the study of a defect (r2SCAN+rVV10, along one configuration coordinate) predicts that a substitutional phosphorus impurity at the tellurium site in AgMg2InTe4 [I-42m] has a FWHM of the defect emission band at room temperature of 0.26 eV and a total Huang-Rhys (HR) factor of the defect centre of 9.8. PBEsol gives a (031) slab of Hf4NiGe4 [Pnma] (no spin) a surface energy per unit area of 1.75 J/m². r2SCAN+rVV10 gives SrPb2(BO3)2 [P-3] a magnetization M of 0.00 μ_B/atom. G₀W₀@r2SCAN (with r2SCAN's spin-orbit coupling added) predicts that In2S3 [I41md] has a calculated direct bandgap Eg,dir (G0W0 with SOC) of 3.41 eV and a calculated offset of the smallest direct gap above the band gap in G0W0 with SOC of 0.00 eV. r2SCAN predicts that an aluminum interstitial defect in PtAs [P-3m1] has an Al binding energy (one added atom) of 0.49 eV, an insertion voltage for a single Al atom of 0.16 V, a volume occupied by a single inserted Al atom of 5.6 Å^3 and a change in total magnetic moment of the cell on adding one Al atom of 0.00 Bohr magnetons. r2SCAN gives a (001) slab of Ba3Ga3N5 [C2/c] a surface energy per unit area of 0.75 J/m². r2SCAN gives sanmartinite (ZnWO4) a mass density of 7.91 g/cc, a ΔE vs. competing phases of -54 meV per atom and a cohesive energy (E_coh) of 5.61 eV atom⁻¹. In experiments on it, the density is 7.8 g/cm³ (experimental density). rev-vdW-DF2 predicts that Bi4TeS2 [R-3m] has a calculated electronic band gap of 0.00 eV.